Computed values

r2SCAN predicts that the (114) face of AgPd6Ca (P4/mmm) has a work function of 4.31 eV.

r2SCAN predicts that the (111) face of GaGd3O (Pm-3m) has a work function of 3.51 eV.

r2SCAN predicts that the (0001) face of InTa3C2S2 (P6_3/mmc) has a work function of 3.54 eV.

r2SCAN gives the (201) face of ordered V3Ge0.5Si0.5 (Pm-3) a work function of 4.24 eV.

r2SCAN predicts that the (001) face of W3Si (P4/nmm) has a work function of 4.45 eV.

r2SCAN predicts that the (110) face of AlCoSi (F-43m) (spin polarisation off) has a work function of 4.67 eV.

r2SCAN gives the (001) face of Rh3CsO6 (C2/m) a work function of 2.63 eV.

r2SCAN gives the (103) face of Pd5Ni (P4/mmm) a work function of 4.82 eV.

r2SCAN predicts that the (211) face of MgCa3O (Pm-3m) has a work function of 2.80 eV.

r2SCAN gives the (101) face of Ga6PtLa (P4/mmm) a work function of 3.65 eV.

r2SCAN gives the (0001) face of Zr19N20 (R-3m) a work function of 6.64 eV.

r2SCAN predicts that the (010) face of Hf3ScN (Pmn2_1) has a work function of 3.43 eV.

r2SCAN gives the (112) face of IrRhP (P4/nmm) a work function of 4.95 eV.

r2SCAN predicts that the (110) face of Pt2PdTi (P4/mmm) has a work function of 4.56 eV.

PBEsol gives the (01-13) face of Ti4Pt2N3 (P-3m1) a work function of 3.75 eV.

r2SCAN gives the (110) face of marcasite-type nickel diantimonide (spin polarisation off) a work function of 4.30 eV.

r2SCAN predicts that the (110) face of NiCo2W2TaB3 (P2_1/c) (spin polarisation off) has a work function of 4.78 eV.

r2SCAN gives the (210) face of BeLa3CN2 (P4/mmm) a work function of 2.13 eV.

r2SCAN predicts that the (0001) face of LaB2C (R-3m) has a work function of 2.28 eV.

r²SCAN+rVV10 predicts that the (310) face of TiZr3O (Pm-3m) has a work function of 3.30 eV.

PBEsol predicts that the (01-11) surface of Ca4Cu2Te3 (P-3m1) has a work function of 2.81 eV.

r2SCAN gives the (20-21) face of Pd3Ta (P6_3/mmc) a work function of 4.88 eV.

PBEsol gives the (110) face of AlCuLu2 (P4/mmm) a work function of 3.68 eV.

r2SCAN predicts that the (010) surface of YPd4AuHg (Cmmm) has a work function of 4.50 eV.

r2SCAN gives the (301) surface of TbIr2P (Pnma) a work function of 3.95 eV.

r²SCAN+rVV10 predicts that the (210) surface of Rh2InAl (Fm-3m) has a work function of 4.48 eV.

r2SCAN predicts that the (31-1) surface of Ta2V2C3 (C2/m) has a work function of 3.93 eV.

r²SCAN+rVV10 predicts that the (101) surface of Ac2AgS (Cmcm) has a work function of 2.70 eV.

r²SCAN+rVV10 gives the (11-22) face of Os2LaB2 (P6_222) a work function of 4.05 eV.

r2SCAN gives the (102) face of CuZrH (P4/nmm) a work function of 3.99 eV.

PBEsol gives the (10-1) face of Pt4Si3As (P2_1) a work function of 4.76 eV.

r2SCAN gives the (210) face of B20 AlPt (P2_13) a work function of 4.94 eV.